Relaxed structures from a DFT study of TaCp adsorbed on Si-terminated TaSi2(10-12) precovered with 15.7 Si per nm²

They can include metastable forms and reference structures, such as a clean host or a free molecule. Learned potentials proposed many of the starting structures, and made any amorphous part.

A slab (C5H5Si84Ta28), relaxed in rev-vdW-DF2 with the first 45 atoms held:
122
Lattice="14.3049 0 0 -4.6427 10.6756 0 0 0 27.5" pbc="T T F"
Si 10.787 1.638 6
Si 6.519 2.264 6.038
Si -0.298 5.197 6
Si 9.74 5.822 6.038
Si 2.923 8.755 6
Si -1.344 9.381 6.038
Si 13.721 0.529 6.488
Si 2.636 4.087 6.488
Si 5.857 7.646 6.488
Ta 8.317 0.564 6.88
Si 4.068 1.101 6.86
Ta 11.538 4.123 6.88
Si 7.289 4.66 6.86
Ta 0.454 7.681 6.88
Si 10.509 8.218 6.86
Ta 0.257 3.004 7.31
Ta 3.478 6.563 7.31
Ta 6.698 10.121 7.31
Ta 1.67 0.107 7.74
Ta 4.891 3.665 7.74
Ta 8.112 7.224 7.74
Si 9.069 3.049 7.759
Si -2.015 6.607 7.759
Si 1.205 10.166 7.759
Si 12.182 1.921 8.132
Si 1.098 5.48 8.132
Si 4.319 9.038 8.132
Si 6.761 2.045 8.581
Si 2.493 2.671 8.62
Si 9.981 5.604 8.581
Si 5.714 6.229 8.62
Si -1.103 9.162 8.581
Si 8.935 9.788 8.62
Si 9.695 0.936 9.069
Si -1.389 4.494 9.069
Si 1.831 8.053 9.069
Si 0.042 1.508 9.442
Si 3.263 5.067 9.442
Si 6.483 8.625 9.442
Ta 4.291 0.971 9.461
Ta 7.512 4.53 9.461
Ta 10.733 8.088 9.461
Ta 10.536 3.411 9.891
Ta -0.548 6.97 9.891
Ta 2.672 10.528 9.891
Ta 11.94 0.536 10.331
Si 5.032 3.454 10.323
Ta 0.86 4.07 10.307
Si 8.247 7.018 10.323
Ta 4.08 7.62 10.329
Si -2.82 10.581 10.3
Si 8.19 2.297 10.693
Si 11.4 5.855 10.708
Si 0.294 9.427 10.68
Si 2.748 2.463 11.167
Si 12.769 3.084 11.184
Si 5.933 5.979 11.225
Si 1.705 6.629 11.174
Si 9.112 9.551 11.155
Si 4.924 10.174 11.23
Si 5.708 1.326 11.606
Si 8.929 4.915 11.622
Si -2.13 8.424 11.641
Ta 6.736 8.466 12.02
Si 2.464 9.008 12.026
Ta 0.274 1.419 12.068
Si 10.354 1.94 12.102
Ta 3.467 4.945 12.111
Si -0.701 5.525 12.172
Ta 3.249 0.23 12.418
Ta 9.752 7.353 12.422
Ta 6.523 3.729 12.457
Si 12.095 0.203 12.918
Ta 7.936 0.967 12.922
Si 1.034 3.903 12.9
Ta 0.092 8.081 12.909
Ta 11.136 4.511 12.957
Si 4.474 7.496 12.95
Si -3.678 9.758 13.026
Si 4.233 2.575 13.286
Si 7.42 6.226 13.314
Si 8.875 3.373 13.586
Si 1.776 6.35 13.742
Si -2.205 6.913 13.704
Si 0.892 10.502 13.698
Si -1.094 3.15 13.845
Si 10.096 0.24 14.237
Si 3.562 9.34 14.269
Si 1.887 1.443 14.376
Si 13.844 0.589 14.578
Si 4.318 5.666 14.603
Si 2.684 3.778 14.718
Si 7.231 8.28 14.676
Si 9.748 6.211 14.838
Si 6.262 2.1 14.867
Si 9.569 8.793 14.934
Si 6.37 4.559 14.992
Si -1.54 9.933 14.996
Si 10.815 3.211 15.254
Si 8.679 1.902 15.544
Si -0.323 7.322 15.466
Si 1.551 8.841 15.463
Si 11.897 5.271 15.705
Si 5.311 9.009 15.946
Si 1.238 5.428 16.018
Si 7.678 6.216 16.001
Si 5.096 0.242 16.145
Si -0.523 3.824 16.129
Si 12.548 1.776 16.191
Ta -2.737 7.788 16.238
Si 3.061 6.968 16.252
Si 10.364 0.552 16.679
H 9.407 9.376 17.901
H -2.4 10.406 17.92
C 10.328 8.816 18.051
C -2.662 9.361 18.071
H 9.592 6.717 18.338
C 10.426 7.416 18.3
C -1.747 8.301 18.35
C -2.5 7.098 18.496
H -0.67 8.405 18.465
H -2.099 6.119 18.747

A slab (C5H5Si84Ta28), relaxed in rev-vdW-DF2 with the first 45 atoms held:
122
Lattice="14.3049 0 0 -4.6427 10.6756 0 0 0 27.5" pbc="T T F"
Si 10.787 1.638 6
Si 6.519 2.264 6.038
Si -0.298 5.197 6
Si 9.74 5.822 6.038
Si 2.923 8.755 6
Si -1.344 9.381 6.038
Si 13.721 0.529 6.488
Si 2.636 4.087 6.488
Si 5.857 7.646 6.488
Ta 8.317 0.564 6.88
Si 4.068 1.101 6.86
Ta 11.538 4.123 6.88
Si 7.289 4.66 6.86
Ta 0.454 7.681 6.88
Si 10.509 8.218 6.86
Ta 0.257 3.004 7.31
Ta 3.478 6.563 7.31
Ta 6.698 10.121 7.31
Ta 1.67 0.107 7.74
Ta 4.891 3.665 7.74
Ta 8.112 7.224 7.74
Si 9.069 3.049 7.759
Si -2.015 6.607 7.759
Si 1.205 10.166 7.759
Si 12.182 1.921 8.132
Si 1.098 5.48 8.132
Si 4.319 9.038 8.132
Si 6.761 2.045 8.581
Si 2.493 2.671 8.62
Si 9.981 5.604 8.581
Si 5.714 6.229 8.62
Si -1.103 9.162 8.581
Si 8.935 9.788 8.62
Si 9.695 0.936 9.069
Si -1.389 4.494 9.069
Si 1.831 8.053 9.069
Si 0.042 1.508 9.442
Si 3.263 5.067 9.442
Si 6.483 8.625 9.442
Ta 4.291 0.971 9.461
Ta 7.512 4.53 9.461
Ta 10.733 8.088 9.461
Ta 10.536 3.411 9.891
Ta -0.548 6.97 9.891
Ta 2.672 10.528 9.891
Ta 11.946 0.511 10.327
Si 5.032 3.463 10.314
Ta 0.857 4.073 10.31
Si 8.266 7.02 10.347
Ta 4.082 7.624 10.344
Si -2.844 10.565 10.292
Si 8.194 2.303 10.683
Si 11.39 5.857 10.726
Si 0.292 9.432 10.664
Si 2.752 2.472 11.145
Si 12.767 3.021 11.125
Si 5.934 5.992 11.235
Si 1.709 6.647 11.19
Si 9.154 9.527 11.198
Si 4.923 10.179 11.227
Si 5.691 1.331 11.59
Si 8.917 4.899 11.685
Si -2.205 8.456 11.666
Ta 0.314 1.383 12.024
Ta 6.741 8.481 12.01
Si 2.453 9.008 12.046
Si 10.39 1.953 12.123
Ta 3.464 4.943 12.12
Si -0.719 5.485 12.104
Ta 3.234 0.262 12.403
Ta 6.499 3.742 12.447
Ta 9.773 7.325 12.504
Ta 0.053 8.039 12.817
Si 12.133 0.217 12.936
Ta 7.895 0.948 12.891
Si 1.066 3.896 12.898
Ta 11.134 4.471 12.979
Si 4.483 7.54 12.967
Si -3.722 9.759 13.188
Si 4.24 2.59 13.255
Si 7.428 6.25 13.327
Si -1.082 3.081 13.551
Si 8.815 3.277 13.554
Si -2.159 6.846 13.596
Si 0.844 10.467 13.626
Si 1.616 6.266 13.84
Si 10.087 0.276 14.158
Si 1.766 1.531 14.302
Si 3.612 9.372 14.328
Si 4.287 5.715 14.559
Si 7.213 8.366 14.638
Si 13.707 0.808 14.695
Si 2.721 3.708 14.742
Si 6.299 2.294 14.811
Si 6.403 4.694 15.021
Si -1.418 10.432 15.043
Si 10.145 6.406 15.146
Si 1.062 8.448 15.173
Si 9.525 8.86 15.159
Si -1.295 8.127 15.429
Si 11.869 2.925 15.496
Si 9.76 4.096 15.494
Si 8.176 1.056 15.699
Si -1.209 4.94 15.839
Si 5.383 0.323 15.988
Si 1.182 5.074 16.017
Si 7.782 6.349 15.964
Si 5.422 9.364 16.039
Si 2.811 6.83 16.085
Si 10.455 1.109 16.492
Ta 2.775 9.373 16.814
Si -2.463 6.672 16.904
H 0.865 7.866 18.747
C 1.683 8.581 18.805
C 1.558 9.998 18.815
H 0.623 10.552 18.806
C 3.075 8.265 18.931
C 2.868 10.563 18.904
H 7.754 0.946 18.951
H 3.499 7.267 19.007
C 3.8 9.485 18.994
H 4.877 9.587 19.1

A slab (C5H5Si84Ta28), relaxed in rev-vdW-DF2 with the first 45 atoms held:
122
Lattice="14.3049 0 0 -4.6427 10.6756 0 0 0 27.5" pbc="T T F"
Si 10.787 1.638 6
Si 6.519 2.264 6.038
Si -0.298 5.197 6
Si 9.74 5.822 6.038
Si 2.923 8.755 6
Si -1.344 9.381 6.038
Si 13.721 0.529 6.488
Si 2.636 4.087 6.488
Si 5.857 7.646 6.488
Ta 8.317 0.564 6.88
Si 4.068 1.101 6.86
Ta 11.538 4.123 6.88
Si 7.289 4.66 6.86
Ta 0.454 7.681 6.88
Si 10.509 8.218 6.86
Ta 0.257 3.004 7.31
Ta 3.478 6.563 7.31
Ta 6.698 10.121 7.31
Ta 1.67 0.107 7.74
Ta 4.891 3.665 7.74
Ta 8.112 7.224 7.74
Si 9.069 3.049 7.759
Si -2.015 6.607 7.759
Si 1.205 10.166 7.759
Si 12.182 1.921 8.132
Si 1.098 5.48 8.132
Si 4.319 9.038 8.132
Si 6.761 2.045 8.581
Si 2.493 2.671 8.62
Si 9.981 5.604 8.581
Si 5.714 6.229 8.62
Si -1.103 9.162 8.581
Si 8.935 9.788 8.62
Si 9.695 0.936 9.069
Si -1.389 4.494 9.069
Si 1.831 8.053 9.069
Si 0.042 1.508 9.442
Si 3.263 5.067 9.442
Si 6.483 8.625 9.442
Ta 4.291 0.971 9.461
Ta 7.512 4.53 9.461
Ta 10.733 8.088 9.461
Ta 10.536 3.411 9.891
Ta -0.548 6.97 9.891
Ta 2.672 10.528 9.891
Ta 11.952 0.522 10.338
Si 5.03 3.458 10.31
Ta 0.866 4.066 10.322
Si 8.269 7.046 10.337
Ta 4.08 7.623 10.345
Si -2.847 10.576 10.311
Si 8.192 2.29 10.68
Si 11.397 5.885 10.671
Si 0.289 9.422 10.67
Si 2.749 2.452 11.161
Si 12.767 3.064 11.207
Si 5.906 5.987 11.203
Si 1.71 6.63 11.187
Si 9.161 9.536 11.222
Si 4.924 10.184 11.236
Si 5.705 1.319 11.599
Si 8.887 4.951 11.64
Si -2.21 8.458 11.686
Ta 0.289 1.377 12.033
Ta 6.754 8.502 12.003
Si 2.459 8.995 12.037
Si 10.385 1.927 12.078
Ta 3.462 4.928 12.124
Si -0.735 5.491 12.118
Ta 3.248 0.244 12.437
Ta 6.517 3.744 12.439
Ta 9.736 7.319 12.55
Ta 11.122 4.499 12.813
Ta 0.072 8.02 12.83
Ta 7.928 0.958 12.907
Si 0.978 3.822 12.918
Si 12.121 0.265 12.952
Si 4.495 7.606 12.981
Si 7.373 6.253 13.226
Si -3.698 9.748 13.195
Si 4.283 2.581 13.267
Si 8.893 3.32 13.487
Si -2.202 6.863 13.599
Si 0.886 10.423 13.621
Si 1.639 6.213 13.821
Si -1.18 3.459 14.02
Si 10.114 0.286 14.24
Si 1.775 1.527 14.305
Si 3.62 9.417 14.352
Si 4.418 5.722 14.481
Si 7.38 8.415 14.607
Si 13.762 0.815 14.701
Si 2.748 3.698 14.667
Si 6.342 2.281 14.829
Si 6.518 4.692 15.002
Si -1.295 10.435 15.109
Si 10.606 3.591 15.233
Si 10.369 5.966 15.216
Si 1.111 8.389 15.201
Si 9.656 9.011 15.284
Si -1.237 8.075 15.44
Si 8.649 1.906 15.513
Si 8.056 6.335 15.67
Si 5.581 0.267 15.987
Si 5.448 9.237 16.029
Si 1.431 5.075 16.063
Si 2.987 6.804 16.067
Si 12.488 2.301 16.246
Si -0.854 4.547 16.231
Si 10.426 0.823 16.689
Si -2.243 6.43 16.886
Ta 2.876 9.221 16.852
H 0.808 7.751 18.664
C 1.668 8.408 18.776
C 1.634 9.827 18.843
H 0.739 10.441 18.822
C 3.031 7.997 18.915
H 3.384 6.971 18.972
C 2.975 10.301 18.992
H 7.924 0.666 19.073
C 3.835 9.165 19.05
H 4.912 9.188 19.187

A slab (C5H5Si84Ta28), relaxed in rev-vdW-DF2 with the first 45 atoms held:
122
Lattice="14.3049 0 0 -4.6427 10.6756 0 0 0 27.5" pbc="T T F"
Si 10.787 1.638 6
Si 6.519 2.264 6.038
Si -0.298 5.197 6
Si 9.74 5.822 6.038
Si 2.923 8.755 6
Si -1.344 9.381 6.038
Si 13.721 0.529 6.488
Si 2.636 4.087 6.488
Si 5.857 7.646 6.488
Ta 8.317 0.564 6.88
Si 4.068 1.101 6.86
Ta 11.538 4.123 6.88
Si 7.289 4.66 6.86
Ta 0.454 7.681 6.88
Si 10.509 8.218 6.86
Ta 0.257 3.004 7.31
Ta 3.478 6.563 7.31
Ta 6.698 10.121 7.31
Ta 1.67 0.107 7.74
Ta 4.891 3.665 7.74
Ta 8.112 7.224 7.74
Si 9.069 3.049 7.759
Si -2.015 6.607 7.759
Si 1.205 10.166 7.759
Si 12.182 1.921 8.132
Si 1.098 5.48 8.132
Si 4.319 9.038 8.132
Si 6.761 2.045 8.581
Si 2.493 2.671 8.62
Si 9.981 5.604 8.581
Si 5.714 6.229 8.62
Si -1.103 9.162 8.581
Si 8.935 9.788 8.62
Si 9.695 0.936 9.069
Si -1.389 4.494 9.069
Si 1.831 8.053 9.069
Si 0.042 1.508 9.442
Si 3.263 5.067 9.442
Si 6.483 8.625 9.442
Ta 4.291 0.971 9.461
Ta 7.512 4.53 9.461
Ta 10.733 8.088 9.461
Ta 10.536 3.411 9.891
Ta -0.548 6.97 9.891
Ta 2.672 10.528 9.891
Ta 11.94 0.535 10.331
Si 5.032 3.453 10.323
Ta 0.86 4.07 10.307
Si 8.246 7.018 10.323
Ta 4.08 7.62 10.329
Si -2.82 10.581 10.301
Si 8.189 2.297 10.693
Si 11.4 5.855 10.708
Si 0.294 9.427 10.68
Si 2.748 2.463 11.167
Si 12.769 3.083 11.184
Si 5.933 5.979 11.225
Si 1.705 6.629 11.174
Si 9.112 9.551 11.155
Si 4.924 10.174 11.23
Si 5.708 1.326 11.607
Si 8.929 4.915 11.622
Si -2.13 8.424 11.641
Ta 6.736 8.465 12.02
Si 2.464 9.008 12.026
Ta 0.274 1.418 12.069
Si 10.354 1.939 12.102
Ta 3.467 4.945 12.111
Si -0.701 5.524 12.172
Ta 3.249 0.23 12.419
Ta 9.752 7.352 12.421
Ta 6.523 3.729 12.458
Si 12.095 0.203 12.918
Ta 7.936 0.967 12.922
Si 1.034 3.902 12.899
Ta 0.093 8.081 12.909
Ta 11.136 4.51 12.956
Si 4.474 7.496 12.95
Si -3.678 9.757 13.026
Si 4.233 2.574 13.286
Si 7.42 6.226 13.314
Si 8.875 3.372 13.586
Si 1.778 6.351 13.742
Si -2.204 6.912 13.703
Si 0.891 10.502 13.699
Si -1.093 3.149 13.844
Si 10.096 0.239 14.237
Si 3.562 9.339 14.269
Si 1.887 1.443 14.376
Si 13.845 0.586 14.578
Si 4.319 5.665 14.602
Si 2.683 3.778 14.718
Si 7.232 8.28 14.675
Si 9.749 6.207 14.836
Si 6.261 2.099 14.868
Si 9.569 8.79 14.935
Si 6.371 4.559 14.993
Si -1.542 9.93 14.998
Si 10.815 3.206 15.253
Si 8.678 1.901 15.544
Si -0.323 7.321 15.466
Si 1.551 8.84 15.463
Si 11.899 5.266 15.7
Si 5.312 9.008 15.946
Si 1.238 5.426 16.018
Si 7.68 6.216 16.003
Si 5.095 0.24 16.146
Si -0.521 3.82 16.128
Si 12.548 1.773 16.191
Ta -2.738 7.78 16.237
Si 3.06 6.966 16.252
Si 10.363 0.55 16.68
H 9.325 9.225 17.919
H -2.552 10.413 17.912
C 10.28 8.726 18.063
C -2.746 9.354 18.068
C 10.469 7.336 18.312
C -1.763 8.355 18.341
H 9.682 6.586 18.358
H -0.694 8.526 18.441
C -2.437 7.106 18.494
H -1.972 6.155 18.737

A slab (C5H5Si84Ta28), relaxed in rev-vdW-DF2 with the first 45 atoms held:
122
Lattice="14.3049 0 0 -4.6427 10.6756 0 0 0 27.5" pbc="T T F"
Si 10.787 1.638 6
Si 6.519 2.264 6.038
Si -0.298 5.197 6
Si 9.74 5.822 6.038
Si 2.923 8.755 6
Si -1.344 9.381 6.038
Si 13.721 0.529 6.488
Si 2.636 4.087 6.488
Si 5.857 7.646 6.488
Ta 8.317 0.564 6.88
Si 4.068 1.101 6.86
Ta 11.538 4.123 6.88
Si 7.289 4.66 6.86
Ta 0.454 7.681 6.88
Si 10.509 8.218 6.86
Ta 0.257 3.004 7.31
Ta 3.478 6.563 7.31
Ta 6.698 10.121 7.31
Ta 1.67 0.107 7.74
Ta 4.891 3.665 7.74
Ta 8.112 7.224 7.74
Si 9.069 3.049 7.759
Si -2.015 6.607 7.759
Si 1.205 10.166 7.759
Si 12.182 1.921 8.132
Si 1.098 5.48 8.132
Si 4.319 9.038 8.132
Si 6.761 2.045 8.581
Si 2.493 2.671 8.62
Si 9.981 5.604 8.581
Si 5.714 6.229 8.62
Si -1.103 9.162 8.581
Si 8.935 9.788 8.62
Si 9.695 0.936 9.069
Si -1.389 4.494 9.069
Si 1.831 8.053 9.069
Si 0.042 1.508 9.442
Si 3.263 5.067 9.442
Si 6.483 8.625 9.442
Ta 4.291 0.971 9.461
Ta 7.512 4.53 9.461
Ta 10.733 8.088 9.461
Ta 10.536 3.411 9.891
Ta -0.548 6.97 9.891
Ta 2.672 10.528 9.891
Ta 11.952 0.522 10.338
Si 5.03 3.458 10.311
Ta 0.866 4.066 10.323
Si 8.269 7.046 10.337
Ta 4.08 7.623 10.345
Si -2.847 10.576 10.31
Si 8.192 2.29 10.68
Si 11.397 5.884 10.671
Si 0.289 9.422 10.67
Si 2.749 2.453 11.161
Si 12.766 3.064 11.207
Si 5.906 5.987 11.203
Si 1.71 6.63 11.187
Si 9.16 9.536 11.222
Si 4.924 10.184 11.235
Si 5.705 1.319 11.599
Si 8.886 4.951 11.64
Si -2.21 8.458 11.686
Ta 0.289 1.377 12.032
Ta 6.753 8.503 12.003
Si 2.459 8.995 12.036
Si 10.385 1.927 12.078
Ta 3.462 4.928 12.124
Si -0.736 5.491 12.118
Ta 3.247 0.244 12.437
Ta 6.517 3.744 12.44
Ta 9.736 7.319 12.551
Ta 11.122 4.499 12.814
Ta 0.072 8.02 12.83
Ta 7.928 0.958 12.907
Si 0.977 3.821 12.918
Si 12.123 0.267 12.951
Si 4.495 7.605 12.98
Si 7.372 6.253 13.226
Si -3.699 9.748 13.195
Si 4.281 2.582 13.267
Si 8.894 3.319 13.487
Si -2.203 6.863 13.599
Si 0.885 10.423 13.619
Si 1.639 6.215 13.821
Si -1.179 3.464 14.022
Si 10.114 0.281 14.237
Si 1.774 1.528 14.304
Si 3.618 9.415 14.35
Si 4.415 5.724 14.483
Si 7.382 8.416 14.606
Si 13.761 0.819 14.701
Si 2.747 3.7 14.667
Si 6.342 2.284 14.83
Si 6.516 4.695 15.003
Si -1.297 10.435 15.109
Si 10.603 3.59 15.234
Si 10.371 5.965 15.219
Si 1.111 8.391 15.203
Si 9.656 9.017 15.287
Si -1.238 8.076 15.44
Si 8.648 1.9 15.511
Si 8.058 6.336 15.67
Si 5.579 0.271 15.983
Si 5.447 9.231 16.026
Si 1.428 5.078 16.061
Si 2.983 6.808 16.067
Si 12.485 2.303 16.247
Si -0.855 4.549 16.234
Si 10.424 0.815 16.686
Si -2.243 6.433 16.889
Ta 2.878 9.229 16.852
H 0.654 8.007 18.665
C 1.591 8.549 18.776
H 5.57 0.01 18.856
H 3.11 6.907 18.946
C 2.891 7.97 18.897
C 1.737 9.962 18.858
C 3.838 9.027 19.038
C 3.125 10.263 19.005
H 8.202 0.579 19.1
H 4.91 8.912 19.17

A slab (Si84Ta27), relaxed in rev-vdW-DF2 with the first 45 atoms held:
111
Lattice="14.3049 0 0 -4.6427 10.6756 0 0 0 27.5" pbc="T T F"
Si 10.787 1.638 6
Si 6.519 2.264 6.038
Si -0.298 5.197 6
Si 9.74 5.822 6.038
Si 2.923 8.755 6
Si -1.344 9.381 6.038
Si 13.721 0.529 6.488
Si 2.636 4.087 6.488
Si 5.857 7.646 6.488
Ta 8.317 0.564 6.88
Si 4.068 1.101 6.86
Ta 11.538 4.123 6.88
Si 7.289 4.66 6.86
Ta 0.454 7.681 6.88
Si 10.509 8.218 6.86
Ta 0.257 3.004 7.31
Ta 3.478 6.563 7.31
Ta 6.698 10.121 7.31
Ta 1.67 0.107 7.74
Ta 4.891 3.665 7.74
Ta 8.112 7.224 7.74
Si 9.069 3.049 7.759
Si -2.015 6.607 7.759
Si 1.205 10.166 7.759
Si 12.182 1.921 8.132
Si 1.098 5.48 8.132
Si 4.319 9.038 8.132
Si 6.761 2.045 8.581
Si 2.493 2.671 8.62
Si 9.981 5.604 8.581
Si 5.714 6.229 8.62
Si -1.103 9.162 8.581
Si 8.935 9.788 8.62
Si 9.695 0.936 9.069
Si -1.389 4.494 9.069
Si 1.831 8.053 9.069
Si 0.042 1.508 9.442
Si 3.263 5.067 9.442
Si 6.483 8.625 9.442
Ta 4.291 0.971 9.461
Ta 7.512 4.53 9.461
Ta 10.733 8.088 9.461
Ta 10.536 3.411 9.891
Ta -0.548 6.97 9.891
Ta 2.672 10.528 9.891
Ta 11.947 0.527 10.341
Si 5.029 3.46 10.323
Ta 0.859 4.071 10.298
Si 8.254 7.018 10.333
Ta 4.076 7.624 10.335
Si -2.841 10.57 10.296
Si 8.188 2.301 10.697
Si 11.4 5.862 10.697
Si 0.296 9.432 10.687
Si 2.753 2.473 11.165
Si 12.779 3.052 11.17
Si 5.919 5.985 11.221
Si 1.706 6.658 11.203
Si 9.147 9.536 11.185
Si 4.918 10.182 11.236
Si 5.717 1.331 11.599
Si 8.924 4.913 11.609
Si -2.148 8.434 11.623
Ta 6.742 8.47 11.989
Ta 0.279 1.379 12.083
Si 10.331 1.951 12.095
Ta 3.437 4.939 12.133
Si -0.694 5.508 12.148
Si 2.464 9.021 12.058
Ta 3.252 0.243 12.377
Ta 6.52 3.753 12.451
Ta 9.765 7.328 12.481
Si 12.087 0.183 12.94
Ta 7.93 0.998 12.935
Si 1.053 3.85 12.877
Ta 11.142 4.488 12.917
Ta 0.065 8.094 12.909
Si 4.478 7.589 12.963
Si -3.642 9.697 13.146
Si 4.284 2.57 13.284
Si 7.351 6.243 13.33
Si 8.842 3.469 13.642
Si -2.182 6.841 13.649
Si 0.911 10.516 13.698
Si -1.086 3.074 13.818
Si 1.537 6.208 13.794
Si 10.082 0.309 14.235
Si 1.875 1.419 14.362
Si 3.541 9.39 14.35
Si 7.432 8.43 14.547
Si 13.856 0.517 14.619
Si 4.112 5.869 14.648
Si 2.722 3.662 14.689
Si 9.575 5.981 14.76
Si 6.252 2.167 14.889
Si -1.361 10.129 14.923
Si 6.171 4.666 14.957
Si 10.953 3.054 15.117
Si 9.828 8.583 15.15
Si 1.426 8.614 15.343
Si 8.705 1.982 15.545
Si 11.71 5.299 15.625
Si -1.018 7.827 15.562
Si 5.48 9.112 15.882
Si -0.605 3.996 16.03
Si 1.443 5.21 16.002
Si 7.55 6.308 15.966
Si 5.236 0.19 16.153
Si 12.66 1.823 16.244
Si 2.925 7.011 16.492
Si 10.41 0.645 16.692
